Simulation summary

* Cu3In (I4/mmm), (100) surface, 5.7 Å film: r²SCAN (remark: doubtful) density of states within about 0.2 eV of the Fermi level 0.408 states/eV per atom
* Hf3Zn2In, film, in (101) orientation,, about 12 Å thick ({301} on the underlying tetragonal axes), with Ag for the outermost Zn: AM05 density of states within about 0.2 eV of the Fermi level 0.930 states/eV per atom
* Ti2ZnSn (I4/mmm): rev-vdW-DF2 density of states within about 0.2 eV of the Fermi level 0.772 states/eV per atom, mean Fermi velocity 3.202 10⁵ m/s
* HfTaC2 (P4/nmm, #129): HSE03 density of states within about 0.2 eV of the Fermi level 0.227 states/eV per atom
* RuZn3 (I4/mmm, #139), (100) face, 9.3 Å film: HSE06 density of states within about 0.2 eV of the Fermi level 0.471 states/eV per atom
* Ca2Zn3In (Cm), (010) surface, 4.5 Å film: PBEsol density of states within about 0.2 eV of the Fermi level 0.727 states/eV per atom
* LaAgZn2 (Pnma, #62), (001) face, 5.1 Å film: HSE06 density of states within about 0.2 eV of the Fermi level 0.723 states/eV per atom
* MgPt2Al (I4/mmm), (100) surface, 10.2 Å film: HSE03+SOC density of states within about 0.2 eV of the Fermi level 0.348 states/eV per atom
* Zr4InGeN2 (P-6m2, #187), (11-20) face, 6.5 Å film: PBEsol density of states within about 0.2 eV of the Fermi level 0.580 states/eV per atom
* Ta5W4Cu (P4/mmm, #123), (110) face, 9.1 Å film: LDA density of states within about 0.2 eV of the Fermi level 0.869 states/eV per atom
* NbPtGe (P-6m2, #187), (11-20) face, 12.9 Å film: MS-PBEl (remark: doubtful) density of states within about 0.2 eV of the Fermi level 0.639 states/eV per atom
* Ti5Si (Cmmm), (100) surface, 5.9 Å film: HISS density of states within about 0.2 eV of the Fermi level 0.518 states/eV per atom
* NbMoS4 (Pmmn, #59), atomically thin sheet, 2 layers: r²SCAN+D3(BJ) density of states within about 0.2 eV of the Fermi level 0.433 states/eV per atom
* PtNiO2, (11-20) film, about 7 Å thick (on the ordered crystal's own axes), with Hg for the outermost Ni: PBEsol density of states within about 0.2 eV of the Fermi level 0.386 states/eV per atom
* Nb2CSb (R-3m, #166), (11-20) face, 9.8 Å film: r²SCAN+SOC density of states within about 0.2 eV of the Fermi level 0.620 states/eV per atom
* Pd3In (P6_3/mmc, #194), (0001) face, 6.8 Å film: rev-vdW-DF2 (remark: doubtful) density of states within about 0.2 eV of the Fermi level 0.874 states/eV per atom
* copper (R-3m, #166), (10-11) face, 10.8 Å film: HSEsol density of states within about 0.2 eV of the Fermi level 0.230 states/eV per atom
* NdCoSb2 (P4/nmm, #129), (100) face, 4.3 Å film: mTASK density of states within about 0.2 eV of the Fermi level 0.864 states/eV per atom, spin polarisation near the Fermi level 64.48 %, largest spin moment on one atom 3.112 μB
* FrGaP (Immm, #71), (100) face, 5.8 Å film: PBEsol density of states within about 0.2 eV of the Fermi level 0.567 states/eV per atom
* CaCu4Zn4 (I4/m), (101) surface, 15.1 Å film: HSE06 density of states within about 0.2 eV of the Fermi level 0.325 states/eV per atom
* Ti3NbRu4 (P4/mmm, #123), (110) face, 6.5 Å film: HSE06 density of states within about 0.2 eV of the Fermi level 0.513 states/eV per atom
* Au2GeSb (R-3m), (11-20) surface, 5.9 Å film: SCAN+rVV10 density of states within about 0.2 eV of the Fermi level 0.531 states/eV per atom
* PdGeBi (C2/m, #12): LDA density of states within about 0.2 eV of the Fermi level 0.364 states/eV per atom
* LaRh2P2 (P4/nmm, #129), (100) face, 12.5 Å film: rVV10 density of states within about 0.2 eV of the Fermi level 0.396 states/eV per atom